DFT results

MoO2Br2* → MoO2Br* + Br* on Mo(110) with 3.6 × 10¹⁴ Br atoms/cm² present beforehand, surface cell area 1.12 nm²
functional: harmonic transition-state theory on RPBE//rev-vdW-DF2
remark: the layer rearranges into a higher form than its reference, and a lower one may exist; it may split as it lands; the saddle has no imaginary mode on a rigid slab; may be too fast, as any rise to the separated fragments isn't counted
lg(k_fwd/s⁻¹) at 200 °C: 10.4
lg(k_fwd/s⁻¹) at 300 °C: 10.8
lg(k_fwd/s⁻¹) at 400 °C: 11.0

SiH2I2* -> SiH2I* + I* on δ-Ni2Si(100) with Ni termination, in the b < a < c setting
functional: harmonic transition-state theory on r²SCAN+rVV10//rev-vdW-DF2
remark: the same calculation in rev-vdW-DF2 missed its lab check on barriers; an adsorbate has partly split; it probably has a faster way to split
lg(k_fwd/s⁻¹) at 200 °C: 8.8
lg(k_fwd/s⁻¹) at 300 °C: 9.4
lg(k_fwd/s⁻¹) at 400 °C: 9.9

reaction Ru(chd)(CO)3* → Ru(CO)3* + chd* on Ru(0001) precovered with 7.5 O per nm², 1.59 nm² cell, chd: 1,3-cyclohexadiene
functional: harmonic transition-state theory on RPBE//rev-vdW-DF2
remark: only an estimate, as no saddle converged; may be too fast, as any rise to the separated fragments isn't counted
lg(k_fwd/s⁻¹) at 200 °C: 0.1
lg(k_fwd/s⁻¹) at 300 °C: 3.0
lg(k_fwd/s⁻¹) at 400 °C: 5.0
log₁₀ of the reaction probability per gas-surface collision at 300 °C, without blocking by the layer: -17.8

dissociation of adsorbed AlH(CH3)F into adsorbed AlH(CH3) and F on the Al/Ir-terminated IrAl(110) surface
functional: harmonic transition-state theory on RPBE//rev-vdW-DF2
remark: a bond is so stretched that an adsorbate may be little more than its pieces; the saddle has no imaginary mode on a rigid slab
lg(k_fwd/s⁻¹) at 200 °C: 1.1
lg(k_fwd/s⁻¹) at 300 °C: 3.2
lg(k_fwd/s⁻¹) at 400 °C: 4.7
base-10 logarithm of the per-site reverse rate constant in s⁻¹ at 300 °C and unit coverages: 9.3

H loss from cyclo[C(CH2CH3)CH2CH2CH2CH2]* to the surface, giving cyclo[C(CH2CH3)CH2CH2CH2CH]* + H*, on Co(0001)
functional: harmonic transition-state theory on RPBE//rev-vdW-DF2
lg(k_fwd/s⁻¹) at 200 °C: 9.1
lg(k_fwd/s⁻¹) at 300 °C: 9.8
lg(k_fwd/s⁻¹) at 400 °C: 10.2
base-10 logarithm of the per-site reverse rate constant in s⁻¹ at 300 °C and unit coverages: 5.1

breakup of surface-bound SiClF2 into surface-bound SiF2 and Cl fragments on (021)-oriented, Si-terminated C49 TiSi2 (crystal axes chosen so that a < c < b)
functional: harmonic transition-state theory on rev-vdW-DF2
remark: this method missed its lab check on barriers; no saddle was found on the path
lg(k_fwd/s⁻¹) at 200 °C: 9.4
lg(k_fwd/s⁻¹) at 300 °C: 10.1
lg(k_fwd/s⁻¹) at 400 °C: 10.7
base-10 logarithm of the per-site reverse rate constant in s⁻¹ at 300 °C and unit coverages: 6.3

reaction AlH(Me-amd)* → AlH* + Me-amd* on Al-terminated θ-CuAl2(001), Me-amd: N,N'-dimethylacetamidinate
functional: harmonic transition-state theory on RPBE//rev-vdW-DF2
lg(k_fwd/s⁻¹) at 200 °C: 11.4
lg(k_fwd/s⁻¹) at 300 °C: 12.0
lg(k_fwd/s⁻¹) at 400 °C: 12.3
base-10 logarithm of the per-site reverse rate constant in s⁻¹ at 300 °C and unit coverages: 6.9

the reaction CO* → C* + O* on Ir(111) precovered with 3.9 C per nm², 1.03 nm² cell
functional: harmonic transition-state theory on r²SCAN+rVV10//rev-vdW-DF2
remark: the same calculation in rev-vdW-DF2 missed its lab check on clean surfaces' barriers; the barrier may be too high, as the path starts above the reactants' lowest state; the search may have missed a lower arrangement of the layer
lg(k_fwd/s⁻¹) at 200 °C: -30.1
lg(k_fwd/s⁻¹) at 300 °C: -22.8
lg(k_fwd/s⁻¹) at 400 °C: -17.6
base-10 logarithm of the per-site reverse rate constant in s⁻¹ at 300 °C and unit coverages: -1.4
log₁₀ of the reaction probability per gas-surface collision at 300 °C, without blocking by the layer: -19.5

the reaction Mo(NH3)Cl4* → Mo(NH3)Cl3* + Cl* on Mo/N-terminated β-Mo2N(001)
functional: harmonic transition-state theory on r²SCAN+rVV10//rev-vdW-DF2
remark: the same calculation in rev-vdW-DF2 missed its lab check on barriers; may include the slab's own magnetism
lg(k_fwd/s⁻¹) at 200 °C: 6.1
lg(k_fwd/s⁻¹) at 300 °C: 7.3
lg(k_fwd/s⁻¹) at 400 °C: 8.1

surface reaction RhH(PF3)2* + H* ⟶ Rh(PF3)2* + H2* on the Al/Rh-terminated RhAl(110) slab
functional: harmonic transition-state theory on rev-vdW-DF2
remark: this method missed its lab check on barriers; a much lower path may exist; only an estimate, as no saddle converged
200 °C forward rate constant per site at unit coverages, log10(k/s⁻¹): -5.3
300 °C forward rate constant per site at unit coverages, log10(k/s⁻¹): -2.3
400 °C forward rate constant per site at unit coverages, log10(k/s⁻¹): -0.1
base-10 logarithm of the per-site reverse rate constant in s⁻¹ at 300 °C and unit coverages: -0.4

hydrogen abstraction from N2H4* by acac*, yielding NH2NH* and Hacac*, on Rh(111), Hacac: acetylacetone (enol), acac: acetylacetonate
functional: harmonic transition-state theory on rev-vdW-DF2
remark: this method missed its lab check on barriers; a lower minimum lies just before the saddle
200 °C forward rate constant per site at unit coverages, log10(k/s⁻¹): 10.4
300 °C forward rate constant per site at unit coverages, log10(k/s⁻¹): 10.7
400 °C forward rate constant per site at unit coverages, log10(k/s⁻¹): 10.9

reaction Zn(iPr-amd)* → Zn* + iPr-amd* on Cu(111), iPr-amd: N,N'-diisopropylacetamidinate
functional: harmonic transition-state theory on optB88-vdW//rev-vdW-DF2
remark: the same calculation in rev-vdW-DF2 missed its lab check on barriers; the saddle has no imaginary mode on a rigid slab
lg(k_fwd/s⁻¹) at 200 °C: 5.6
lg(k_fwd/s⁻¹) at 300 °C: 6.5
lg(k_fwd/s⁻¹) at 400 °C: 7.1
base-10 logarithm of the per-site reverse rate constant in s⁻¹ at 300 °C and unit coverages: 11.3